First-principles data

ωB97X-D3(BJ) run on gaseous GeCl3(NEtMe)⁻, doublet, anion of: trichloro(ethylmethylamino)germane finished: highest Hirshfeld spin population among the chlorine atoms = 0.22, Hirshfeld spin on the ethylmethylamide ligand = 0.06
RPBE//rev-vdW-DF2 run on PtSi (space group Pnma), (111) surface, outer planes as cut: Si/Pt/Si/Si at depths of 0.0/0.3/0.4/0.5 Å, axes: 5.7 × 3.6 × 6.0 Å (remark: not checked against measurements) finished: surface energy (at mid-range chemical potentials) = 1.05 J/m^2
PBEsol run on Ta_4 cluster adsorbed on Al(111), lowest form found, unreacted with the surface (remark: the same calculation in r2SCAN+rVV10 missed its lab check; rests on an intact structure that is metastable against reacting with the surface) finished: binding energy per atom relative to isolated adatoms (positive = bound) = 1.85 eV, reaction energy for cluster(N) → cluster(N−1) + isolated adatom, all adsorbed = 2.03 eV, formation energy per atom relative to the bulk metal = 1.99 eV, average energy per atom needed to remove all atoms of the cluster from the surface to vacuum as free atoms = 6.94 eV
optB88-vdW//r2SCAN+rVV10 run on amorphous SiO2 surface bearing 4.1 OH groups per nm², reaction O-H* + CoCp2 → O-Co(C5H5)* + CpH (CoCp2 = bis(cyclopentadienyl)cobalt) at a full inhibitor layer of acetic acid (bound by AcOH + OH* → C2H3O2* + H2O; 3.4 per nm²), less one molecule per cell,, 1.45 nm² cell (remark: not checked against measurements; its electronic state is in doubt; one patch of a glass that a learned potential made; the slab has a lower form) finished: reaction energy from the separated reactants to the separated products = 0.84 eV
r2SCAN run on scandium-doped AlN, hexagonal BN-like polymorph with planarity enforced, 33.3% cation-site doping, clamped to the wurtzite phase's (0001) plane at +3% biaxial strain, one quasi-random Al32Sc16N48 cell (remark: not checked against measurements) finished: ΔE relative to the wurtzite film = 76.3 meV per formula unit
r2SCAN+rVV10 run on (Zn, Zr)-codoped w-GaN with Zn on 25% and Zr on 25% of cation sites, stress-free, one quasi-random Ga24Zn12Zr12N48 cell (remark: not checked against measurements) finished: squared thickness-mode coupling factor k_t² = 17.3 %
r2SCAN ΔSCF on r2SCAN+rVV10 geometries run on bare (111)-oriented iridium surface, Cl atom (in Cl5W; bonded to W, and to Ir of the surface; one of 4 alike) of reacted WCl6 (split into Cl5W (on Ir) and Cl (on Ir)), coverage 0.98 per nm² (remark: not checked against measurements; other products may be lower) finished: Cl 2p3/2 binding energy shift relative to Cl bonded to W in gas-phase WCl6 (work function of the adsorbate-free surface added) = -1.91 eV, initial-state contribution to the Cl 2p3/2 core-level shift relative to Cl bonded to W in gas-phase WCl6, with the work function of the adsorbate-free surface added = 0.42 eV, final-state relaxation contribution to the Cl 2p3/2 chemical shift from chlorine bonded to tungsten in the free WCl6 molecule, vacuum-referenced by adding the adsorbate-free surface's work function = -2.33 eV
r2SCAN+rVV10 run on bare (100) face of TiN, reaction Hhfac → hfac* + H* (by O-H scission, with the H going to the surface's N; Hhfac = hexafluoroacetylacetone (enol)), 1.16 nm² cell finished: Bader charge on the reacting Ti atom in the transition state = 1.92 e, Bader charge on the reacting N atom in the transition state = -1.74 e, Bader charge on the reacting O atom in the transition state = -1.17 e, Bader charge on the reacting H atom in the transition state = 0.54 e
HSE06 on r2SCAN geometries run on amorphous InGaZnO4, Zn atom (neighbours O at 1.95, 1.98 and 2.02 Å; nearest metal Ga at 2.79 Å; 3.61 Å from the defect) at an O vacancy (charge +1; the missing O was bonded to 2 Ga and 1 Zn; nearest metals Ga at 2.3 Å, Zn at 2.7 Å, Ga at 3.2 Å, Ga at 3.3 Å and Zn at 3.5 Å) (remark: not checked against measurements; a learned potential made the glass; the isotropic part lacks core polarization; this form is never the stable one in HSE06) finished: isotropic value of the ⁶⁷Zn hyperfine A tensor = 207 MHz, zinc-67 principal hyperfine parameter A of smallest magnitude = 196 MHz, intermediate-magnitude principal value of the ⁶⁷Zn hyperfine tensor = 200 MHz, largest-magnitude principal value of the ⁶⁷Zn hyperfine tensor = 225 MHz
r2SCAN run on amorphous mixed oxide of indium, gallium and zinc in the atomic proportions 5:1:6, In atom (bonded to 6 O; 3.42 Å from the defect) at interstitial H (charge -1; as H on metal; nearest metals Zn at 1.7 Å, Zn at 1.8 Å, In at 2.6 Å, In at 2.9 Å and Ga at 3.0 Å) (remark: such values missed their lab check, which had only other elements; a learned potential made the glass; usually not the lowest form at this charge) finished: ¹¹⁵In C_Q = 291 MHz, η (EFG) = 0.52
ωB97M-V//r2SCAN+rVV10 run on CoCl2(10-14), reaction Co* + NMe3(g) → Co(NMe3)* at a top Co atom (originally bonded to 5 Cl), 1.49 nm² cell (remark: not checked against measurements) finished: energy change on ligand uptake = -1.25 eV
r2SCAN+rVV10 run on Si(110), with one H on each top Si atom, after replacing 0.8 H per nm² by Br, reaction H(surface) + HBr(g) → Br(surface) + H2(g), 1.25 nm² cell (remark: this method missed its lab check on metals) finished: avg. reaction energy, zero to current coverage = -0.89 eV
r2SCAN-D4//ωB97X-D3(BJ) run on the gas-phase dissociative electron attachment e⁻ + In(EtCp)Me → InMe + EtCp⁻ (remark: not checked against measurements) finished: thermodynamic threshold energy at 0 K = -0.38 eV
HSE06 run on ferroelectric LiNbO3 (space group R3c), Cr_Li center (remark: less sure for a partly filled d or f shell; an unsure finite-size correction; the host's gap is unsure; this method missed its lab check) finished: (+5/+4) transition level above the valence band = 0.81 eV, (+5/+4) transition level below the conduction band = 4.42 eV
r2SCAN run on amorphous mixed oxide of indium, gallium and zinc in the atomic proportions 2:1:1, O atom (bonded to 2 In and 1 Ga; 3.75 Å from the defect) at an O vacancy (charge 0; the missing O was bonded to 2 In and 1 Ga; nearest metals Ga at 1.6 Å, In at 1.7 Å, In at 2.2 Å, Zn at 3.8 Å and In at 3.9 Å) (remark: not checked against measurements; a learned potential made the glass; with the core hole its sign may differ) finished: initial-state ΔBE(O 1s) vs. the O mean in the defect-free film = -0.29 eV, O 1s binding energy shift in the initial-state approximation, relative to the same atom without the defect = -0.18 eV
a collision-limit estimate on PBE0-D3(BJ) run on gas-phase reaction MoI4 → MoI3 + I (remark: not checked against measurements) finished: log₁₀ of the upper-bound high-pressure-limit rate coefficient in s⁻¹ at 200 °C = -7.1, log₁₀ of the upper-bound high-pressure-limit rate coefficient in s⁻¹ at 300 °C = -2.8, log₁₀ of the upper-bound high-pressure-limit rate coefficient in s⁻¹ at 400 °C = 0.2
LAK run on cubic perovskite ScRh3B, r2SCAN structure finished: G/A (ballistic) across (001) = 0.615 ×10¹⁵ S/m², G/A (ballistic) across (110) = 0.576 ×10¹⁵ S/m², G/A (ballistic) across (111) = 0.597 ×10¹⁵ S/m²
transition-state theory on HSE06-D3(BJ)//r2SCAN+rVV10 run on NH2/NH-terminated amorphous Si3N4 (4.3 NH2/nm², 4.3 NH/nm²), reaction [C5H7O2]* + TiCl4 → Cl* + [C5H7O2]TiCl3 at a full inhibitor layer of acetylacetone (enol) (bound by Hacac + NH2* → C5H7O2* + NH3; 3.4 per nm²), 1.16 nm² cell, gas at 10 Pa (remark: not checked against measurements; a higher saddle may lie on the way; its edge-sharing tetrahedra may be unusually reactive; one patch of a glass that a learned potential made; the slab has a lower form; with estimated vibrations) finished: log₁₀ of the net reaction rate per surface site (s⁻¹) at 150 °C, side reactions ignored = -29.9, log₁₀ of the net reaction rate per surface site (s⁻¹) at 250 °C, side reactions ignored = -24.2, log₁₀ of the net reaction rate per surface site (s⁻¹) at 350 °C, side reactions ignored = -20.3
HSE06 run on alpha-Al2O3 (space group R-3c), interstitial Fe, charge -1, spin 1/2, about C1 symmetry, nucleus: O with 3 Al at 1.73 to 1.87 Å, 2.77 Å from the atom with the most spin (remark: this charge is never the stable one) finished: isotropic part of the ¹⁷O hyperfine tensor = 59.5 MHz, anisotropic ¹⁷O hyperfine coupling constant b (A∥ = a + 2b) = 3.78 MHz, Voronoi atomic spin population ρ = -0.038 electrons, s-orbital spin population in the atom's PAW sphere = -0.006 electrons, atomic p spin population ρp (PAW sphere) = -0.021 electrons
HSE06 (relaxed in HSE06) run on Cl-doped amorphous In-Ga-O (one Cl_O, In:Ga = 1:2), Fermi level at the conduction band minimum, against ½Cl2 and ½O2 (remark: a learned potential made the glass; not checked against measurements) finished: standard deviation of the formation energy over sites, charge state +1 = 0.70 eV
LAK on r2SCAN geometries run on hafnium-doped P6₃mc ZnO with 1.39% substitution on the zinc sublattice (5.9×10²⁰ dopant atoms/cm³), periodic array of neutral dopants, at the undoped r2SCAN lattice, no spin-orbit coupling (remark: the same calculation in HSE06 missed its lab check) finished: band-filling shift of the absorption edge for as many electrons in the rigid bands of the dopant-free host = 1.319 eV, rigid-band conductivity effective mass of the pure host at the same free-electron density = 0.469 m0, ħω_p (unscreened, undoped host in the RBA, equal electron density) = 1.86 eV
HSE06 run on 4H-SiC, N_C-V_Si, 4H polytype, charge -1, spin 1, on the hexagonal site of C and the quasi-cubic site of Si, about Cs symmetry, nucleus: Si with 4 C at 1.82 to 1.90 Å, 1.82 Å from the atom with the most spin, mean of 2 alike, the higher in isotropic coupling's size of 2 such (remark: the isotropic part lacks core polarization) finished: smallest-magnitude principal value of the ²⁹Si hyperfine tensor = 14.0 MHz, intermediate-magnitude principal value of the ²⁹Si hyperfine tensor = 14.7 MHz, silicon-29 hyperfine interaction along the principal axis of strongest coupling = 15.2 MHz
r2SCAN ΔSCF run on a-InZnO (In:Zn = 1:5), O atom (neighbours Zn at 2.03 Å (which has 4 O), In at 2.15 Å (5 O), In at 2.21 Å (5 O), In at 2.28 Å (6 O); 2.7 Å from the defect) at an O vacancy (charge 0; the missing O was bonded to 1 In and 3 Zn; nearest metals Zn at 1.7 Å, Zn at 1.8 Å, Zn at 2.1 Å, In at 2.2 Å and Zn at 2.9 Å) (remark: not checked against measurements; a learned potential made the glass; it may ionize in a larger cell) finished: O 1s core-level shift (CLS) from the mean O binding energy in the pristine film = 0.13 eV
PBEsol ΔSCF on HSE06 geometries run on SiO2/Si0.75Ge0.25(110) system with the in-plane lattice parameter fixed to that of Si, Si atom (bonded to 4 O at 1.58 to 1.74 Å; 2.3 Å from the defect's centre; 2.4 Å into the amorphous SiO2 from the interface) at interstitial H (charge +1; 1.3 Å into the amorphous SiO2 from the interface) in a stack (remark: atoms' shifts narrowly missed their lab check; one small model of the interface; the frozen core made Si's shifts 12% too large in test molecules; includes this model's interface dipole) finished: Si 2p core-level shift (CLS) from the mean binding energy inside the Si0.75Ge0.25 in the absence of the defect = 4.38 eV, initial-state contribution to the Si 2p core-level shift relative to the mean line position inside defect-free Si0.75Ge0.25 = 2.41 eV, core-hole screening term in the silicon 2p photoemission shift from the mean line inside the Si0.75Ge0.25 before the defect is introduced = 1.97 eV
r2SCAN run on extra Ba atom in organosilicate glass (SiCOH) whose bridges are one-quarter CH2, charge 0, mean over cells' lowest sites (remark: the glass is a bond-switching model) finished: electrons lost by Ba according to Bader charge analysis = 1.59 e, total magnetisation = 0 μ_B
a collision-limit estimate on CCSD(T)//PBE0-D3(BJ) run on gas-phase reaction InMe(NH2)2 → InMe(NH2) + NH2 (remark: not checked against measurements) finished: log₁₀ of the upper-bound high-pressure-limit rate coefficient in s⁻¹ at 200 °C = -15.5, log₁₀ of the upper-bound high-pressure-limit rate coefficient in s⁻¹ at 300 °C = -9.6, log₁₀ of the upper-bound high-pressure-limit rate coefficient in s⁻¹ at 400 °C = -5.4
ωB97M-V//ωB97X-D3(BJ) run on gas-phase dissociative ionization e⁻ + BCl3(py) → BCl2(py)⁺ + Cl + 2 e⁻, py: pyridine (remark: not checked against measurements) finished: thermodynamic threshold energy at 0 K = 9.73 eV
RPBE ΔSCF on r2SCAN+rVV10 geometries run on bare Mo(110), C atom (bonded to H and 2 C, and to Mo of the surface; C-C 1.44 to 1.47 Å, C-surface Mo 2.15 Å) of intact adsorbed thiophene, coverage 0.89 per nm² (remark: not checked against measurements; at best metastable, as a reacted form is lower) finished: core-level C 1s binding-energy shift (relative to C bonded to H and 2 C in gaseous thiophene, after adding the adsorbate-free surface's work function) = -1.85 eV
r2SCAN+rVV10 run on a 3-atom In cluster on graphene, unreacted with the surface (remark: this method missed its lab check) finished: energy of the heaped or upright form less the flat-lying form = 0.17 eV
ωB97M-V//ωB97X-D3(BJ) run on gaseous MgH, name: magnesium monohydride finished: cation relaxation energy (E_relaxed − E_neutral geometry) = -0.04 eV, energy change of the anion on relaxation from the neutral geometry = -0.06 eV
rev-vdW-DF2 run on the reaction CH3N* → CH3* + N* on Si-terminated TiSi(210) (axes b < c < a) (remark: this method missed its lab check) finished: intrinsic activation energy of the surface step, from the adsorbed reactant = 1.69 eV
HSE06 run on Hf2Ni2Sn (space group P42/mnm), r2SCAN structure finished: ρ₀λ product along a (constant mean free path approximation) = 38.0 ×10⁻¹⁶ Ω m², c-axis ρ₀λ figure of merit in the constant-mean-free-path approximation = 23.6 ×10⁻¹⁶ Ω m², ρλ product (constant mean free path, from the direction-averaged conductivity) = 31.6 ×10⁻¹⁶ Ω m²